DFT results

Q: What does r2SCAN give for Re3B4 [No. 164]?
A: The cell volume per atom is 10 Å³/atom.

Q: What does r2SCAN give for CuTl2Pb2 [No. 100]?
A: The density is 11.01 g/cm3, the E_compound − E_competing phases is 131 meV atom⁻¹, the cohesive energy (E_coh) is 2.63 eV per atom and the DOS at E_F is 0.50 per eV per atom.

Q: What does r2SCAN give for the Ag2SiTe3(101) surface [No. 36]?
A: The surface energy γ is 0.2 J/m2.

Task: estimate the r2SCAN result for Hf3Cd2N2 [No. 194].
Answer: density 11.81 g/cm3, cohesive energy (E_coh) 5.46 eV per atom and DOS at E_F 0.54 per eV per atom

Task: estimate the r2SCAN+U result for Ca2Mo3O8 [No. 2].
Answer: cell volume per atom 13 Å³/atom

Q: What does HSE06 give for LuPaO4 [No. 131]?
A: The total magnetic moment per atom is 0.0 μB per atom.

Task: estimate the r2SCAN result for Zr2MoCN [No. 51].
Answer: modulus of rigidity 151 GPa and elastic modulus 377 GPa

Q: What does PBEsol give for KNi4P3 [No. 123]?
A: The cell volume per atom is 15 Å³/atom.